First-principles data

crystal & space group & case & observed & theory & work function Φ [eV] \\
\hline
Zr2Si & I4/mcm & (312) facet & - & r²SCAN & 3.7 \\
Fe3NiP2 & P-62m & (10-10) facet & - & r²SCAN & 4.5 \\
Ti2Co3Pt3 & Pmmm & (112) facet & - & r²SCAN & 4.8 \\
AcAgBi2 & P4/nmm & (201) facet & - & r2SCAN+rVV10 & 3.9 \\
TiNb2C2 & C2/m & (131) facet & - & r²SCAN & 3.9 \\
Sc2Fe3Al & P6_3/mmc & (0001) facet & - & r²SCAN & 3.4 \\
CrB-type TaB & - & (150) facet & TaB (Cmcm): work function = 2.89 eV & r²SCAN & 4.6 \\
LiFe6Ge4 & R-3m & (10-11) facet & - & r²SCAN & 4.2 \\
Sc6SbSe4 & Cmcm & (130) surface & - & r²SCAN & 3.2 \\
TaNiB2 & Pnma & (210) surface, no spin & - & r²SCAN & 4.7 \\
Zr2FeCo3 & R-3m & (11-23) facet & - & r²SCAN & 4.1 \\
Zr4Ir & I4/m & (310) surface & - & r2SCAN+rVV10 & 4.2 \\
Ag3BiTe4 & C2/m & (110) facet & - & r2SCAN+rVV10 & 5.1 \\
MnFeP2 & Pmc2_1 & (100) facet & - & r²SCAN & 5.1 \\
ScCu2 & I4/mmm & (211) surface & - & r²SCAN & 3.4 \\
CaAg9Al2 & I4_1/amd & (110) facet & - & r²SCAN & 3.9 \\
Zr2Zn & I4/mmm & (112) facet & - & r²SCAN & 3.8 \\
LaNiIn4 & Cmcm & (010) facet, nonmagnetic calculation & - & r²SCAN & 4.0 \\
Fe6Ga & R-3m & (10-17) facet & - & r²SCAN & 4.7 \\
t-Fe3B & I-4 & (100) facet & - & r²SCAN & 4.3 \\
Hf3Fe2Si3 & Cmcm & (010) facet & - & r²SCAN & 3.8 \\
ScCu2Si2 & I4/mmm & (114) surface & - & r²SCAN & 4.4 \\
LaNiAs2 & P4/nmm & (112) facet, nonmagnetic calculation & - & r2SCAN+rVV10 & 3.6 \\
Hf2TaGe2 & P4/mbm & (211) facet & - & r²SCAN & 4.1 \\
L12 Mn3Sb & Pm-3m & (110) facet & - & r²SCAN & 3.7 \\
Hf7N8 & P-1 & (11-1) facet & - & r²SCAN & 2.5 \\
KAgSe2 & Pmmm & (120) surface & - & r2SCAN+rVV10 & 3.9 \\
V8MoCr2 & C2/m & (010) surface & - & r²SCAN & 3.7 \\
ReCo2 & Fd-3m & (211) facet & - & r²SCAN & 4.7 \\
Zr3S & P42/n & (111) surface & - & r²SCAN & 3.4 \\
NbRh & P4/mmm & (110) facet & - & r²SCAN & 4.4 \\
Ba3Ta5O15 & P4/mbm & (101) facet & - & r²SCAN & 2.4 \\